Simulation summary

α-cristobalite SiO2(101) with 4.9 single silanols per nm², band of the antisymmetric Ir-C stretch of CH bonded to two C and Ir (mixed with the rock of CH2 bonded to two C; the lower in wavenumber of 2 such; one mode per cell) at the reacting site after the step O-H* + Ir(EtCp)(cod) → O-Ir(cod)* + EtCpH (cod = 1,5-cyclooctadiene), 1.6 nm² cell; rev-vdW-DF2 (remark: not checked against measurements; the product may have lower forms); infrared band strength per cell for out-of-plane polarisation: 0.3 km/mol